First-principles data

HISS+SOC run on Ba4BiAsO8 [Cmmm], +1.5% uniaxial strain along [100] finished: volume per atom = 17 Å3/atom
DFT (PBEsol) run on La₄O₄TeS [No. 65] finished: compression modulus = 76 GPa
hybrid DFT (HSE06) run on Ti₂Si₃C₅ [No. 156], on the lattice of W2Si3C5 (remark: without LO-TO splitting) finished: highest-frequency Γ mode without LO–TO splitting = 839 cm⁻¹
hybrid DFT (HSE06) run on rhombohedral double perovskite Ba₂BiSbO₆ finished: calculated energy gap = 2.9 eV
HSE12s run on wolframite-type ScTaO4 [P2/c], +1.5% biaxial strain in the (010) plane (remark: without LO-TO splitting) finished: highest-frequency Γ mode without LO–TO splitting = 843 cm⁻¹
rVV10 run on Sn₄Te₄SeS [No. 10] finished: ΔH_f = -0.3 eV/atom
hybrid DFT (HSE06) run on lanthanum cobalt oxide (La₆CoO₁₂) [No. 148] finished: volume per atom = 16 Å3/atom
DFT-LDA run on monochlorosilane (SiH₃Cl) [No. 36], at 4 GPa (remark: without LO-TO splitting) finished: highest-frequency Γ mode without LO–TO splitting = 2251 cm⁻¹
DFT (PBEsol) run on RuCu₄Al₃ intermetallic [No. 156] finished: single-crystal elastic constant C33 = 269.0 GPa, single-crystal elastic constant C44 = 48.83 GPa, ν_H = 0.337, isotropic aggregate V_P = 5.534 km s⁻¹, v_t (polycrystal) = 2.743 km s⁻¹, θ_D^el = 388.7 K
TM run on Ta3Mo4 [R3m] finished: N(E) within ~0.2 eV of E_F = 0.525 states/eV per atom
HSE06+D3 run on Al₂TeS₄ [No. 12] finished: lowest q = 0 optical phonon frequency ν_opt (minus sign if imaginary) = -33.94 cm⁻¹
hybrid DFT (HSE06) run on Cu₂CdSiS₄ [No. 7], on the lattice of Cu2ZnSiS4 finished: calculated min. direct gap = 2.803 eV; vs experiment: unstrained Cu2CdSiS4 (orthorhombic, Pmn21): band gap 2.45 eV